Computed values

* ferroelectric o-phase (Pca21) ZrO2 (001) layer between two grounded Pd (111) contacts, 8 cation layers, mismatch taken up by straining the fcc Pd, abrupt interfaces, no domain walls, P = 0 taken at cubic fluorite: TASK on r2SCAN+rVV10 geometries (remark: the same calculation in r2SCAN+rVV10 missed its lab check; the electrode is strained by up to 5.9%; includes any change in the interface's bonding) Δφ_Bn on switching P from pointing toward the electrode to pointing away from it -0.70 eV
* T-phase (P4mm) PbZr0.5Ti0.5O3 (001) layer between two grounded Rh (001) contacts, 16 cation planes thick, ending in (Zr,Ti)O2 below and PbO above, ordered alloy, fcc Rh strained to fit the film, single domain, at the bottom electrode: TASK on r2SCAN+rVV10 geometries (remark: the same calculation in r2SCAN+rVV10 missed its lab check; the electrode is strained by up to 6.0%; an interface reacted; includes any change in the interface's bonding) Δφ_Bn on switching P from pointing toward the electrode to pointing away from it 0.87 eV
* short-circuited metal-ferroelectric-metal capacitor with (001)-oriented Pca21 Hf0.5Zr0.5O2 and RuAl(110) electrodes, 8 cation planes thick, ordered alloy, CsCl-type RuAl strained to fit the film, abrupt single-domain model, polarization counted from cubic fluorite, with 1/2 O added and 1/2 H added for each outermost cation at its top interface, at the top electrode: spin-polarized r2SCAN+rVV10 on geometries relaxed without spin (remark: the same calculation in r2SCAN+rVV10 missed its lab check; includes any change in the interface's bonding) Δφ_Bn on switching P from pointing toward the electrode to pointing away from it -0.22 eV
* MFM capacitor at V = 0 (film: Pca21 Hf0.5Zr0.5O2 (001), both electrodes: NbN (111) with N termination), 8-cation-layer ordered-alloy film, NaCl-type NbN coherently strained to it, single domain, atomically abrupt interfaces, cubic fluorite as the polarization reference: RPBE on r2SCAN+rVV10 geometries (remark: the same calculation in r2SCAN+rVV10 missed its lab check; an electrode reconstructed; includes any change in the interface's bonding) Δφ_Bn on switching P from pointing toward the electrode to pointing away from it -1.67 eV
* parallel-plate capacitor of wurtzite-type AlN(0001) with both Cr(001) plates grounded, single-domain slab with 8 cation planes, bcc chromium strained to fit it, atomically abrupt interfaces: PBEsol on r2SCAN+rVV10 geometries (remark: the same calculation in r2SCAN+rVV10 missed its lab check; sensitive to spin; includes any change in the interface's bonding) Δφ_Bn on switching P from pointing toward the electrode to pointing away from it -0.01 eV
* MFM capacitor at V = 0 (film: Pca21 Hf0.5Zr0.5O2 (001), both electrodes: RuO2 (100) with O termination), 8 cation planes thick, ordered alloy, rutile RuO2 strained to fit the film, abrupt single-domain model, polarization counted from cubic fluorite, with 1/2 H added for each outermost cation at its top interface, at the top electrode: RPBE on r2SCAN+rVV10 geometries (remark: the same calculation in r2SCAN+rVV10 missed its lab check; an electrode reconstructed; sensitive to spin; includes any change in the interface's bonding) Δφ_Bn on switching P from pointing toward the electrode to pointing away from it 0.78 eV
* parallel-plate capacitor of wurtzite-type Al0.67Sc0.33N(0001) with both Mo(110) plates grounded, 8 cation planes thick, ordered alloy with zigzag chains of the rarer cation, bcc Mo strained to fit the film, abrupt single-domain model, with Hf in place of all the outermost cations at its top interface, at the top electrode: RPBE on r2SCAN+rVV10 geometries (remark: the same calculation in r2SCAN+rVV10 missed its lab check; includes any change in the interface's bonding) Δφ_Bn on switching P from pointing toward the electrode to pointing away from it -0.03 eV
* short-circuited CoSi2(001)/Hf0.5Zr0.5O2(001)/CoSi2(001) capacitor with a ferroelectric Pca2_1 film and Si-terminated electrodes, 8 cation planes thick, ordered alloy, fluorite-type CoSi2 strained to fit the film, abrupt single-domain model, polarization counted from cubic fluorite, with 1/2 H added for each outermost cation at its top interface, at the top electrode: r2SCAN+rVV10 (remark: this method missed its lab check; the electrode is strained by up to 5.1%; includes any change in the interface's bonding) Δφ_Bn on switching P from pointing toward the electrode to pointing away from it 0.41 eV, effective charge-screening length l_eff 0.034 Å